{"formula": "CaBeO2", "sg": "P3121", "xc": "G0W0 with the Bethe-Salpeter equation (from r2SCAN)", "lowest direct exciton energy (G0W0+BSE) [eV]": 7.43, "binding energy of the lowest-lying singlet exciton with one-shot GW energies [eV]": 0.725}